compound; symmetry; theory; result
KNa5Bi2; P3m1; r²SCAN+rVV10; "average Bader volume of K 25.3 Å3; average Bader volume of Na 12.9 Å3; average Bader volume of Bi 85.0 Å3"
Ni5Pt4Au; P4/mmm; DFT (r2SCAN); "orbital-resolved DOS at EF for Ni 3d (eV⁻¹ per Ni atom) 1.36; orbital-resolved DOS at EF for Pt 5d (eV⁻¹ per Pt atom) 0.56; orbital-resolved DOS at EF for Au 5d (eV⁻¹ per Au atom) 0.17"
Ca2Pd5Ga2Al; P4/mbm; DFT (r2SCAN); "optical reflectivity R at 450 nm 50 %; optical reflectivity R at 550 nm 61 %; optical reflectivity R at 633 nm 64 %; optical reflectivity R at 650 nm 66 %"
Ba4Zn3Bi8; P-4m2; r²SCAN+rVV10; "C_abs/V of a small sphere in water (400–700 nm) 15 μm²/μm³; C_abs/V of a small sphere in water (700–1350 nm) 10 μm²/μm³"
Y3Ru2Ag; P4/mmm; DFT (r2SCAN); bulk modulus B0 93 GPa
Ba3AgTe2O9; P-3m1; DFT (r2SCAN); "C_abs/V of a small sphere in water (400–700 nm) 8.7 μm²/μm³; C_abs/V of a small sphere in water (700–1350 nm) 15 μm²/μm³"
YBi3S6; P21/m; r²SCAN+rVV10 shifted to the HSE06 gap; "n(0) 3.11; electronic part of the relative permittivity (εel) 9.68; real refractive index (589 nm) 3.60; birefringence in the long-wavelength limit 0.041; birefringence at a wavelength of 589 nm 0.098; energy at which direct absorption first reaches 1 per micrometre 2.14 eV"
LuIrZn4; F-43m; DFT (r2SCAN); "Zn 3d electron count per atom (filled states) 9.9; centroid of the occupied Zn 3d PDOS (E_VBM = 0) -8.06 eV"
C18H8B2N4S4; P-1; r²SCAN+rVV10; "nearest-neighbour C–H distance 1.08 Å; nearest-neighbour C–N distance 1.16 Å; minimum C–C interatomic distance 1.38 Å; minimum B–B interatomic distance 1.66 Å; nearest-neighbour C–S distance 1.74 Å"
Ba2In2Sn2P; C2/m; DFT (r2SCAN); "elastic constant C44 18.1 GPa; elastic constant C55 18.6 GPa; elastic constant C66 7.7 GPa; elastic constant C15 18.0 GPa; elastic constant C25 -2.5 GPa; elastic constant C35 0.1 GPa"
Zr2Fe3Ir; R-3m; DFT (r2SCAN); "G 83.1 GPa; Young modulus 213 GPa; transverse contraction ratio 0.28; ρ 9.67 g/cm^3; K 162 GPa; universal anisotropy index (5G_V/GR + KV/KR − 6) 0.31"
Cs2PbTeSe; P21/m; DFT (r2SCAN); r2SCAN band gap before spin-orbit correction 1.36 eV